Calculations on CaMgCd2O4 [Cmmm] with HSE06 hybrid DFT yield a mixing energy relative to CaMg3O4 and CaCd3O4 in the Cmmm structure of 26.29 meV per atom.